DFT results

Task: estimate the r²SCAN+rVV10 result for the reaction Ru(tmm)(CO)3 → Ru(tmm)(CO)2* + CO (Ru(tmm)(CO)3 = tricarbonyl(trimethylenemethane)ruthenium) at a full inhibitor layer of butyltrihydroxysilane (bound by Si(nBu)(OH)3 → SiC4H11O3* + H*; 2.8 per nm²), less one molecule per cell, on model SiOCH: methylated a-SiO₂, 2.8 Si-CH₃ nm⁻², 1.4 OH nm⁻² (surface cell area 1.45 nm²) (remark: not checked against measurements; one patch of a glass that a learned potential made; the slab may have a lower form).
Answer: reaction energy (from the separated reactants to the adsorbed products) 1.08 eV and reaction energy (from the separated reactants to the separated products) 1.31 eV

Task: estimate the optB88-vdW//rev-vdW-DF2 result for the elementary step CH₃CCHC(CH)O* + * → CH₃CCHC(C)O* + H* on Mo(321) (remark: not checked against measurements).
Answer: reaction energy (each species adsorbed separately) -0.68 eV

Task: estimate the rev-vdW-DF2 result for the reaction Ru(Me-amd)2(CO)2* → Ru(Me-amd)(CO)2* + Me-amd* on Ru(0001) (Me-amd: N,N'-dimethylacetamidinate) (remark: this method puts whole depositions too far uphill).
Answer: reaction energy (each species adsorbed separately) -1.75 eV

Task: estimate the RPBE//rev-vdW-DF2 result for the reaction BO* → B* + O* on Rh(211) (remark: not checked against measurements).
Answer: reaction energy (each species adsorbed separately) 0.79 eV